Calculated properties

We ran r2SCAN+U and HSE06 on Mg7Mn5O12 [P3m1] (remark: signs depend on the cell's orientation) and found that its e15 component of the piezoelectric stress tensor is 0.00 C/m2, its e22 component of the piezoelectric stress tensor is 0.00 C/m2, its e31 component of the piezoelectric stress tensor is 0.00 C/m2 and its e33 component of the piezoelectric stress tensor is 0.00 C/m2.
We ran DFT-r2SCAN on cubic Na3PSe4 [I-43m] (remark: signs depend on the cell's orientation) and found that its e14 component of the piezoelectric stress tensor is -0.85 C/m2.
We ran r2SCAN+rVV10 and r2SCAN on Ba2ScGaTe5 [Cmc2_1] (remark: signs depend on the cell's orientation) and found that its e15 component of the piezoelectric stress tensor is 0.08 C/m2, its e24 component of the piezoelectric stress tensor is -0.04 C/m2, its e31 component of the piezoelectric stress tensor is 0.08 C/m2, its e32 component of the piezoelectric stress tensor is 0.33 C/m2 and its e33 component of the piezoelectric stress tensor is -0.11 C/m2.
We ran r2SCAN+rVV10 and r2SCAN on PtS2 [P6_3mc] (remark: signs depend on the cell's orientation) and found that its e15 component of the piezoelectric stress tensor is 0.16 C/m2, its e31 component of the piezoelectric stress tensor is 0.06 C/m2 and its e33 component of the piezoelectric stress tensor is 0.18 C/m2.
We ran DFT-r2SCAN on BaGeB2S6 [P1] (remark: signs depend on the cell's orientation) and found that its e31 component of the piezoelectric stress tensor is 0.00 C/m2, its e32 component of the piezoelectric stress tensor is -0.02 C/m2, its e33 component of the piezoelectric stress tensor is -0.48 C/m2, its e34 component of the piezoelectric stress tensor is -0.01 C/m2, its e35 component of the piezoelectric stress tensor is -0.19 C/m2 and its e36 component of the piezoelectric stress tensor is -0.12 C/m2.
When Mg2VN3 [Cmc2_1] is calculated with DFT-r2SCAN (remark: signs depend on the cell's orientation), the e15 component of the piezoelectric stress tensor is 0.18 C/m2, the e24 component of the piezoelectric stress tensor is 0.13 C/m2, the e31 component of the piezoelectric stress tensor is 0.63 C/m2, the e32 component of the piezoelectric stress tensor is 0.53 C/m2 and the e33 component of the piezoelectric stress tensor is -1.72 C/m2.
We ran DFT-r2SCAN on β-B2O3 [Cmc2_1] (remark: signs depend on the cell's orientation) and found that its e15 component of the piezoelectric stress tensor is -0.12 C/m2, its e24 component of the piezoelectric stress tensor is 0.80 C/m2, its e31 component of the piezoelectric stress tensor is 0.05 C/m2, its e32 component of the piezoelectric stress tensor is 0.56 C/m2 and its e33 component of the piezoelectric stress tensor is -0.75 C/m2.
When SrCaCrNbO6 [Pc] is calculated with r2SCAN+U and HSE06 (remark: signs depend on the cell's orientation), the e11 component of the piezoelectric stress tensor is -0.42 C/m2, the e12 component of the piezoelectric stress tensor is -0.03 C/m2, the e13 component of the piezoelectric stress tensor is 0.29 C/m2, the e15 component of the piezoelectric stress tensor is -0.02 C/m2, the e24 component of the piezoelectric stress tensor is -0.14 C/m2 and the e26 component of the piezoelectric stress tensor is -0.10 C/m2.
When Na4MgGe2Se6 [C2] is calculated with DFT-r2SCAN (remark: signs depend on the cell's orientation), the e34 component of the piezoelectric stress tensor is -0.03 C/m2 and the e36 component of the piezoelectric stress tensor is 0.02 C/m2.
When BaSnN2 [I-42d] is calculated with DFT-r2SCAN (remark: signs depend on the cell's orientation), the e14 component of the piezoelectric stress tensor is 0.40 C/m2 and the e36 component of the piezoelectric stress tensor is 1.71 C/m2.
We ran DFT-r2SCAN on wurtzite-stannite Li2CdGeS4 (remark: signs depend on the cell's orientation) and found that its e15 component of the piezoelectric stress tensor is -0.16 C/m2, its e24 component of the piezoelectric stress tensor is -0.14 C/m2, its e31 component of the piezoelectric stress tensor is -0.15 C/m2, its e32 component of the piezoelectric stress tensor is -0.21 C/m2 and its e33 component of the piezoelectric stress tensor is 0.32 C/m2.
When TeSe [P1] is calculated with r2SCAN+rVV10 and r2SCAN (remark: signs depend on the cell's orientation), the e31 component of the piezoelectric stress tensor is 0.13 C/m2, the e32 component of the piezoelectric stress tensor is -0.15 C/m2, the e33 component of the piezoelectric stress tensor is 0.00 C/m2, the e34 component of the piezoelectric stress tensor is 0.20 C/m2, the e35 component of the piezoelectric stress tensor is -0.23 C/m2 and the e36 component of the piezoelectric stress tensor is -0.18 C/m2.
We ran DFT-r2SCAN on NaBe4SbO7 [P6_3mc] (remark: signs depend on the cell's orientation) and found that its e15 component of the piezoelectric stress tensor is 0.14 C/m2, its e31 component of the piezoelectric stress tensor is 0.13 C/m2 and its e33 component of the piezoelectric stress tensor is -0.26 C/m2.
When Na2SbF5 [P2_12_12_1] is calculated with DFT-r2SCAN (remark: signs depend on the cell's orientation), the e14 component of the piezoelectric stress tensor is -0.01 C/m2, the e25 component of the piezoelectric stress tensor is -0.09 C/m2 and the e36 component of the piezoelectric stress tensor is -0.11 C/m2.
We ran DFT-r2SCAN on SrTiGe2O7 [C2] (remark: signs depend on the cell's orientation) and found that its e34 component of the piezoelectric stress tensor is -0.68 C/m2 and its e36 component of the piezoelectric stress tensor is -0.15 C/m2.
When YNiSb [F-43m] is calculated with DFT-r2SCAN (remark: signs depend on the cell's orientation), the e14 component of the piezoelectric stress tensor is 0.39 C/m2.
We ran DFT-r2SCAN on Sm3AgSiS7 [P6_3] (remark: signs depend on the cell's orientation) and found that its e14 component of the piezoelectric stress tensor is 0.17 C/m2, its e15 component of the piezoelectric stress tensor is 0.28 C/m2, its e31 component of the piezoelectric stress tensor is 0.36 C/m2 and its e33 component of the piezoelectric stress tensor is -0.78 C/m2.
When AgZn2InS4 [I-42m] is calculated with DFT-r2SCAN (remark: signs depend on the cell's orientation), the e14 component of the piezoelectric stress tensor is -0.21 C/m2 and the e36 component of the piezoelectric stress tensor is -0.17 C/m2.
We ran DFT-r2SCAN on Ge3(PO4)F3 [P1] (remark: signs depend on the cell's orientation) and found that its e21 component of the piezoelectric stress tensor is 0.17 C/m2, its e22 component of the piezoelectric stress tensor is -0.26 C/m2, its e23 component of the piezoelectric stress tensor is 0.19 C/m2, its e24 component of the piezoelectric stress tensor is 0.11 C/m2, its e25 component of the piezoelectric stress tensor is 0.19 C/m2 and its e26 component of the piezoelectric stress tensor is -0.35 C/m2.
We ran r2SCAN+U and HSE06 on Zr9VO20 [P1] (remark: signs depend on the cell's orientation) and found that its e11 component of the piezoelectric stress tensor is 0.07 C/m2, its e12 component of the piezoelectric stress tensor is -0.36 C/m2, its e13 component of the piezoelectric stress tensor is -0.02 C/m2, its e14 component of the piezoelectric stress tensor is 0.00 C/m2, its e15 component of the piezoelectric stress tensor is 0.26 C/m2 and its e16 component of the piezoelectric stress tensor is -0.14 C/m2.
We ran r2SCAN+rVV10 and r2SCAN on CuAuGa2Te4 [I-4] (remark: signs depend on the cell's orientation) and found that its e14 component of the piezoelectric stress tensor is 0.02 C/m2, its e15 component of the piezoelectric stress tensor is 0.07 C/m2, its e31 component of the piezoelectric stress tensor is 0.04 C/m2 and its e36 component of the piezoelectric stress tensor is 0.10 C/m2.
We ran DFT-r2SCAN on aluminate sodalite Sr4Al6O12Se (remark: signs depend on the cell's orientation) and found that its e14 component of the piezoelectric stress tensor is 0.52 C/m2.
We ran DFT-r2SCAN on LiGaSiO4 [Pna2_1] (remark: signs depend on the cell's orientation) and found that its e15 component of the piezoelectric stress tensor is -0.14 C/m2, its e24 component of the piezoelectric stress tensor is -0.20 C/m2, its e31 component of the piezoelectric stress tensor is -0.11 C/m2, its e32 component of the piezoelectric stress tensor is -0.21 C/m2 and its e33 component of the piezoelectric stress tensor is 0.69 C/m2.
We ran DFT-r2SCAN on TlClO3 [R3m] (remark: signs depend on the cell's orientation) and found that its e15 component of the piezoelectric stress tensor is -0.33 C/m2, its e22 component of the piezoelectric stress tensor is -0.02 C/m2, its e31 component of the piezoelectric stress tensor is -0.10 C/m2 and its e33 component of the piezoelectric stress tensor is -0.57 C/m2.
When WMo3Se4S4 [P3m1] is calculated with r2SCAN+rVV10 and r2SCAN (remark: signs depend on the cell's orientation), the e15 component of the piezoelectric stress tensor is 0.00 C/m2, the e22 component of the piezoelectric stress tensor is 0.04 C/m2, the e31 component of the piezoelectric stress tensor is 0.00 C/m2 and the e33 component of the piezoelectric stress tensor is 0.00 C/m2.
When CaLaFeCrO6 [Pc] is calculated with r2SCAN+U and HSE06 (remark: signs depend on the cell's orientation), the e11 component of the piezoelectric stress tensor is 0.26 C/m2, the e12 component of the piezoelectric stress tensor is -0.61 C/m2, the e13 component of the piezoelectric stress tensor is 0.14 C/m2, the e15 component of the piezoelectric stress tensor is -0.07 C/m2, the e24 component of the piezoelectric stress tensor is -0.20 C/m2 and the e26 component of the piezoelectric stress tensor is -0.25 C/m2.
We ran DFT-r2SCAN on LaSeF [P-6m2] (remark: signs depend on the cell's orientation) and found that its e22 component of the piezoelectric stress tensor is -0.83 C/m2.
We ran DFT-r2SCAN on CsNa3P4O12·4H2O [Imm2] (remark: signs depend on the cell's orientation) and found that its e15 component of the piezoelectric stress tensor is -0.16 C/m2, its e24 component of the piezoelectric stress tensor is -0.09 C/m2, its e31 component of the piezoelectric stress tensor is -0.21 C/m2, its e32 component of the piezoelectric stress tensor is -0.02 C/m2 and its e33 component of the piezoelectric stress tensor is -0.23 C/m2.
When CaHPO4·2H2O [Cc] is calculated with r2SCAN+rVV10 and r2SCAN (remark: signs depend on the cell's orientation), the e31 component of the piezoelectric stress tensor is 0.00 C/m2, the e32 component of the piezoelectric stress tensor is -0.16 C/m2, the e33 component of the piezoelectric stress tensor is -0.37 C/m2 and the e35 component of the piezoelectric stress tensor is 0.17 C/m2.
When Co2VO3(PO4) [Cm] is calculated with r2SCAN+U and HSE06 (remark: signs depend on the cell's orientation), the e11 component of the piezoelectric stress tensor is 1.81 C/m2, the e12 component of the piezoelectric stress tensor is -0.22 C/m2, the e13 component of the piezoelectric stress tensor is 0.01 C/m2, the e15 component of the piezoelectric stress tensor is -0.78 C/m2, the e24 component of the piezoelectric stress tensor is 0.19 C/m2 and the e26 component of the piezoelectric stress tensor is 0.45 C/m2.
We ran DFT-r2SCAN on LuInO3 [P6_3cm] (remark: signs depend on the cell's orientation) and found that its e15 component of the piezoelectric stress tensor is 0.01 C/m2, its e31 component of the piezoelectric stress tensor is -0.06 C/m2 and its e33 component of the piezoelectric stress tensor is -0.09 C/m2.
We ran r2SCAN+U and HSE06 on Mn3TiO8 [P63mc] (remark: signs depend on the cell's orientation) and found that its e15 component of the piezoelectric stress tensor is 0.35 C/m2, its e31 component of the piezoelectric stress tensor is 0.55 C/m2 and its e33 component of the piezoelectric stress tensor is 0.72 C/m2.